- monoclinic ZrO2 (P21/c), film constrained in plane to the (001) net of the polar phase, biaxially strained by -1%, in its own energetically favored orientation: DFT-PBEsol (remark: not checked against measurements) energy relative to the polar Pca21 film -44.3 meV per formula unit
- reaction Al(CH2CHCH2)(N(CH3)2)* → Al(N(CH3)2)* + CH2CHCH2* on Al/Ni-terminated NiAl(110): harmonic transition-state theory on r2SCAN+rVV10//rev-vdW-DF2 (remark: the same calculation in rev-vdW-DF2 missed its lab check on barriers) log10 of the forward rate constant in s⁻¹ (200 °C) 4.9, log10 of the forward rate constant in s⁻¹ (300 °C) 6.3, log10 of the forward rate constant in s⁻¹ (400 °C) 7.3, log10 of the backward rate constant in s⁻¹ (300 °C, per site at unit coverages) 9.5
- gas-phase dissociation Y(SMe)3 → Y(SMe)2 + SMe: B2GP-PLYP-D3(BJ)//ωB97X-D3(BJ) (remark: not checked against measurements) bond dissociation energy at 0 K 3.89 eV
- amorphous In-Ga-Zn oxide (In:Ga:Zn = 1:3:2), Ga atom (bonded to 4 O; 3.74 Å from the defect) at an O vacancy (charge 0; the missing O was bonded to 2 In, 1 Ga and 1 Zn; nearest metals In at 1.4 Å, Ga at 1.6 Å, In at 2.5 Å, Zn at 2.6 Å and Ga at 3.7 Å): LAK on r2SCAN geometries (remark: such values missed their lab check; a learned potential made the glass) quadrupole coupling C_Q of ⁷¹Ga -20.1 MHz
- am-InGaZnO4, O atom (neighbours Ga at 1.82 Å (which has 4 O), In at 2.10 Å (4 O), In at 2.11 Å (6 O)), defect-free, melt-quenched sample 7: DFT-r2SCAN (remark: not checked against measurements; a learned potential made the glass) initial-state O 1s binding-energy shift (relative to its element's mean in the defect-free film) -0.34 eV
- the gas-phase oxidative addition Co(CH2CHCH2)(CO)2 + H2 → CoH2(CH2CHCH2)(CO)2: PW6B95-D3(BJ)//ωB97X-D3(BJ) (remark: the same calculation in ωB97M-V missed its lab check on transition metals' reaction enthalpies; a species has a lower, rearranged form) reaction enthalpy at 298 K 43.6 kJ/mol
- gallium(III) nitride (GaN), gallium-site iron, charge -1, spin 2, about Cs symmetry, nucleus: Ga with 4 N at 1.91 to 1.96 Å, 3.17 Å from the atom with the most spin, mean of 2 alike: DD-PBE0 on HSE06 geometries quadrupole coupling eQVzz/h of ⁶⁹Ga -12.3 MHz, net spin on the atom (in its Voronoi cell) 0.009 electrons
- the gas-phase dissociation Mg(vinyl)2 → Mg(vinyl) + C2H3: r2SCAN-D4//ωB97X-D3(BJ) (remark: not checked against measurements) bond dissociation energy at 0 K 2.77 eV
- aqueous conversion of [Cu(HO2)2(H2O)3] (square pyramidal, doublet, ligand bound by 2 O, protonated at O ×2) to [Cu(HO2)2(H2O)4] (octahedral, doublet, ligand bound by 2 O, protonated at O ×2), balanced by liquid water; ligand, in any protonation state: peroxide: r2SCAN-D4/SMD//B3LYP-D4 with no outer waters (remark: not checked against measurements) standard Gibbs energy change at 25 °C 13.1 kJ/mol
- TiN(111), with a full layer of O in the places of the next N, and H on one O in three, carrying the product of O-H* + MoO2Cl2 → O-MoO2Cl* + HCl, reaction MoO2Cl* + H2 → MoHO2* + HCl, 0.93 nm² supercell, gas pressure 10 Pa: transition-state theory on optB88-vdW//r2SCAN+rVV10 (remark: not checked against measurements; a structure isn't fully relaxed; includes a surface proton's move; with estimated vibrations) Arrhenius activation energy of the reaction from the adsorbed state (250 °C) 1.48 eV, log10 of the rate constant of the reaction from the adsorbed state in s⁻¹ (250 °C) -2.4
- gaseous HOF, name: hypofluorous acid: ωB97X-D3(BJ) O-H distance 0.971 Å, O-F distance 1.411 Å, F-O-H angle 99 degrees
- clean (110) face of GaAs, reaction SiH4(g) → SiH3* + H* (dissociative adsorption; SiH3 goes to the As atom and H to the Ga atom) at two bonded surface atoms (bare Ga and bare As), A = 1.35 nm² per surface cell: r2SCAN+rVV10 zero-point correction to the activation barrier (from the adsorbed state) -0.03 eV, zero-point correction to the transition-state energy (relative to the separated reactants) 0.01 eV, zero-point correction to the adsorption energy before reaction 0.04 eV, zero-point correction to the reaction energy (from the separated reactants to the product) 0.02 eV